Computed values

When Mg2CdC3N6 (C2/m) is calculated with DFT (LDA), the volume is 11.3 Å3/atom.